DFT results

γ-InSe (R3m), Sn on Se's site, on the 3a site with 3 In neighbours at a mean 2.65 Å; r2SCAN+rVV10 (remark: this charge state isn't settled); distance from the Sn atom to its nearest neighbour, In (charge 0) 2.74 Å; displacement of the Sn atom from the lattice site (charge 0) 0.24 Å